DFT results

According to r2SCAN meta-GGA, WMoSn (I4/mmm, no. 139) (at 4.5 GPa) has a change in volume of -2.400 %.
According to HSE06 hybrid DFT, AlZn3 (R-3m, no. 166) (remark: doubtful: it relaxed to a cell whose proportions differ from the given one's by over 8%) has a volume of 15.7 Å³/atom.
According to PET-OMat-S (machine-learned potential), AgTaTe3 (Cmcm, no. 63) (remark: without LO-TO splitting) has a top optical phonon of 189 cm-1.
According to r2SCAN meta-GGA, B20 NiSi (P213) (-1% biaxial strain in the (001) plane) has a density of 6.509 g/cm³, a mean distance to the nearest neighbour of 2.332 Å, a shortest distance from Si to its first shell of neighbours of 2.332 Å, a longest distance from Si to its first shell of neighbours of 2.430 Å and a strain normal to the (001) plane of 1.505 %. In experiments on unstrained NiSi (Pnma), the density is 5.92 g/cm³.
According to revTPSS, Mo2RuNi (Cmmm, no. 65) has a density of states within about 0.2 eV of the Fermi level of 0.721 states/eV per atom, a mean Fermi velocity of 4.351 10⁵ m/s and an energy relative to the P4/mmm structure of 53.37 meV/atom.
At the HSE06 hybrid DFT level, Ba2TaSnO6 (P4/mmm, no. 123) (remark: without LO-TO splitting) shows a top optical phonon of 641 cm-1.
At the B3PW91 level, Sc5AlN6 (P-3m1, no. 164) shows a computed smallest direct gap of 2.631 eV.
At the DFT (PBEsol) level, ZnAgCl3 (P-31m) (remark: doubtful) shows a hole mass (harmonic mean over directions) of 2.358 m_e.
According to rVV10, Ti3Se2S4 (C2/m, no. 12) has a volume of 20.6 Å³/atom.
At the PET-OMAD-S (machine-learned potential) level, ordered Ga1.5Al0.5NSb (Cm, no. 8) shows a lowest optical phonon at the zone centre (negative if imaginary) of 51.88 cm⁻¹.
According to HSE06 hybrid DFT, Zn2HgGe3As6 (C2) has an energy of formation of -0.12 eV/atom.
At the DFT (PBEsol) level, BeZn3Te4 (R3m, no. 160) (+4.5% shear strain between [1-100] and [0001]) (remark: without LO-TO splitting) shows a top optical phonon of 467 cm-1.
At the DFT (PBEsol) level, GaAs (I4mm, no. 107) shows a resistivity times mean free path, ρλ (in the basal plane) of 8.391 10⁻¹⁶ Ω m² and a resistivity times mean free path, ρλ (along c) of 23.11 10⁻¹⁶ Ω m².
According to rev-vdW-DF2, Hf2ZrAl (P4/mmm, no. 123) has a lowest optical phonon at the zone centre (negative if imaginary) of 123.0 cm⁻¹.
According to r2SCAN meta-GGA, LaY3Ag4Te8 (P1) has an energy of formation of -1.11 eV/atom.
At the SevenNet-0 (machine-learned potential) level, LaRhH6 (R-3m, no. 166) shows an energy of formation of -0.48 eV/atom.
According to BLYP, ordered Ge0.6875Sn0.3125 (P3m1, no. 156) has a density of states within about 0.4 eV of the Fermi level of 0.133 states/eV per atom.
According to AM05, ordered In0.5Ga0.25Al0.25P (R3m, no. 160) has a volume of 22.8 Å³/atom.
At the r2SCAN meta-GGA level, SrZn3O4 (Pm-3m, no. 221) shows a volume of 11.9 Å³/atom.
According to DFT (PBEsol), Sr2GeO4 (Ama2) has a volume of 15.3 Å³/atom.
At the DSH level, Ag2AuTlTiS4 (P-42m, no. 111) shows a computed band gap of 2.71 eV.
At the r2SCAN+D3(BJ) level, Hg3As2I2 (C2/m) shows a lattice constant a of 12.85 Å, a lattice constant b of 3.995 Å, a lattice constant c of 8.648 Å, a density of 7.647 g/cm³, a mean distance to the nearest neighbour of 2.671 Å and a β of the conventional cell of 100.4 °.
According to DFT (PBEsol), Ti4SiO (P2/m, no. 10) (remark: without LO-TO splitting) has a top optical phonon of 637 cm-1.
According to HSE06 hybrid DFT, RbBrF2 (P63/mmc, no. 194) has a volume of 27.9 Å³/atom.